| compound | symmetry | case | functional | remark | result |
|---|---|---|---|---|---|
| B-niobium pentoxide | - | substitutional Er impurity at the Nb site | HSE06 | the host's gap is unsure; 4f levels left out | (0/-2) level relative to the valence band maximum 1.55 eV; (0/-2) level's depth below the conduction band minimum 2.54 eV |
| Ga3AlP4 | P-43m | substitutional Mn impurity at the Ga site, an ordered alloy, in the growth that favours it most, with chemical potentials relative to the elements of -1.01 eV for Mn and -0.84 eV for Ga | r²SCAN with HSE06 band edges | not checked against measurements | E_f(q = +1, E_F = E_VBM) 0.91 eV; E_f(q = 0, E_F = E_VBM) 1.15 eV; E_f(q = -1, E_F = E_VBM) 1.82 eV; formation energy with the Fermi level at midgap 0.68 eV |
| 4H-silicon carbide | P63mc | substitutional B impurity at the Si site next to a substitutional vanadium impurity at the Si site, 4H polytype, charge -1, spin 1/2, on the hexagonal site of Si and the quasi-cubic site of Si, about C1 symmetry, nucleus: V with 4 C at 1.95 to 2.02 Å, part of the defect and with the most spin | DD-PBE0 on HSE06 geometries | not checked against measurements; the sign means little, as η is near 1 | vanadium-51 quadrupolar coupling C_Q -6.00 MHz |
| amorphous In-Zn oxide (In:Zn = 1:2) | - | In atom (bonded to 6 O; 3.91 Å from the defect) at an O vacancy holding one H (charge +1; as H on metal; the missing O was bonded to 5 Zn; nearest metals Zn at 1.9 Å, Zn at 2.0 Å, Zn at 2.1 Å, Zn at 2.4 Å and Zn at 2.5 Å) | LAK on r²SCAN geometries | such values missed their lab check, which had only other elements; a learned potential made the glass; the sign means little, as η is near 1 | nuclear quadrupole interaction constant C_Q(¹¹⁵In) -134 MHz |
| the aqueous cleavage of the Si-Si bond of SiH-Si at a corner of a ten-atom cage cut from silicon and capped with H, as on a (111) face (a cluster model of silicon) by water (helped by H3PO4) | - | 3 further explicit waters, etchant at 1 mol/L, associative path | ωB97M-V/SMD//B3LYP-D4 | this method missed its lab check | electronic energy ΔE of the product complex referenced to the free reactants -60.8 kJ/mol |
| homoatomic Ir adatoms on the iridium (100) surface | - | 1.19 nm² cell | r²SCAN+rVV10//rev-vdW-DF2 | not checked against measurements | mean formation energy per adsorbate under Ir-rich conditions (μ_Ir of the bulk solid) at 0.8 nm⁻² 0.90 eV; mean formation energy per adsorbate under Ir-rich conditions (μ_Ir of the bulk solid) at 13.4 nm⁻² -0.02 eV |
| wurtzite AlN | P63mc | Ge on Al's site next to Mg on Al's site, in its lowest form at each charge | r²SCAN | the pair may not be bound; not checked against measurements | (0/-2) level relative to the valence band maximum 4.55 eV; shift per unit pressure of the (0/-2) defect level measured from the valence band edge, E_T − E_V 29 meV/GPa; linear pressure coefficient of E_CBM − ε(0/-2) 13 meV/GPa |
| single Au atom adsorbed on clean GaAs(110) | - | - | transition-state theory on r²SCAN+rVV10 | this method missed its lab check on barriers; only a scale, as the barrier is under 3 kT | single-path hopping rate in the most favorable direction at 400 °C 1.1e+11 s⁻¹ |